{"compound": "AlInPAs", "space_group": "R3m", "system": "(0001) biaxial strain, ε = -0.5%", "method": "GFN1-xTB (tight binding)", "average volume per atom [Å^3/atom]": 23.5}
{"compound": "Cs2SrSe2O8", "space_group": "R-3m", "method": "MS1", "effective mass of electrons [m_e]": 0.54}
{"compound": "SrPb₂S₃", "space_group": "Immm", "system": "keeping the Ba₂SrS₃ lattice", "method": "HSE06", "theoretical E_g^dir [eV]": 2.327}
{"compound": "Rh₂Nb", "space_group": "Cmcm", "method": "HSE06", "theoretical E_g [eV]": 0.00}
{"compound": "Mo₃N₂", "space_group": "R3̄m", "method": "HSE06", "remark": "without LO-TO splitting", "highest-frequency Γ mode without LO–TO splitting [1/cm]": 622}
{"compound": "Pb₂SbBr", "space_group": "R3̄m", "method": "mBEEF", "theoretical E_g [eV]": 0.00}
{"compound": "PbCdC₄N₄S₄", "space_group": "C2", "method": "HSE06", "remark": "without LO-TO splitting", "highest-frequency Γ mode without LO–TO splitting [1/cm]": 2109}
{"compound": "Al₃NiCo₂", "space_group": "C2/m", "system": "(001) biaxial strain, ε = -4.5%", "method": "PBEsol", "wavenumber of the lowest-lying optical phonon at the Brillouin zone centre (negative if imaginary) [1/cm]": 184.8}